First-principles data

1. Al3Sc(111)/HfSiO4(101) (zircon type) interface: r2SCAN+rVV10 spacing 2.12 Å
2. P-6m2 WN(0001) on Pbam Ca2SnO4(010): r2SCAN+rVV10 (remark: this method failed a lab check: work of separation) work of separation 3.60 J/m²
3. AgAlS2(101) on a CuInS2(101) substrate, coincidence cell 2: HSE06 (remark: this method missed its lab check) valence offset (film less substrate) -1.02 eV, conduction offset (film less substrate) 0.98 eV
4. Fm-3m Rb2O(110) on Fm-3m CaF2(110): r2SCAN+rVV10 with HSE06 band edges valence offset (film less substrate) 5.10 eV, conduction offset (film less substrate) -1.65 eV